Computed values

PBEsol gives randomly distributed substitutional Ga on Rh sites in cubic Rh (Fm$\bar{3}$m, no. 225) (2.9 defects per 100 lattice sites) a smallest nearest-neighbour separation between gallium atoms of 2.81 Å, a smallest separation between any gallium atom and its nearest rhodium neighbour of 2.61 Å and a smallest nearest-neighbour separation between rhodium atoms of 2.63 Å.